Q: What does mTASK give for C6H4S4 in P21/c (at 6 GPa)?
A: The hole mass (harmonic mean over directions) is 1.359 m_e.

Task: estimate the r2SCAN result for InLaNa2Se4 in P2/m, #10.
Answer: hole mass (harmonic mean over directions) 0.486 m_e

Q: What does HSE06 give for Li5NI2 in Immm, #71 (remark: doubtful)?
A: The hole mass (harmonic mean over directions) is 3.199 m_e.

Task: estimate the r²SCAN+D3(BJ) result for Sn3ZrSSe7 in P3m1, #156.
Answer: hole mass (harmonic mean over directions) 0.313 m_e

Task: estimate the SCAN+rVV10 result for AlCd2LiSe4 in I-4, #82.
Answer: hole mass (harmonic mean over directions) 0.462 m_e

Q: What does LDA give for Y2SeO6 in I-42m, #121 (remark: doubtful)?
A: The hole mass (harmonic mean over directions) is 1.966 m_e.

Q: What does GLLB-SC give for C4H7BrINTe2 in Cc (at 9 GPa)?
A: The hole mass (harmonic mean over directions) is 1.542 m_e.

Task: estimate the rMS-RPBEl result for SrO2 in Pnma.
Answer: hole mass (harmonic mean over directions) 1.750 m_e

Q: What does WC give for MnBeS2 in I-42d, #122 (external pressure of 1.5 GPa)?
A: The hole mass (harmonic mean over directions) is 1.297 m_e and the largest spin moment on one atom is 3.787 μB.

Q: What does PBEsol give for AlGa5P2Sb4 in C2, #5 (biaxially strained by -1.6% in the (001) plane)?
A: The hole mass (harmonic mean over directions) is 0.115 m_e, the energy relative to the unstrained cell is 4.343 meV/atom and the mean in-plane stress, positive in tension is -1.669 GPa.

Task: estimate the MGGAC result for ScAl4N5 in Immm.
Answer: hole mass (harmonic mean over directions) 0.518 m_e and median energy of the optical transitions 9.719 eV

Task: estimate the PBEsol result for Mg2Zn3Se5 in Imm2.
Answer: hole mass (harmonic mean over directions) 0.348 m_e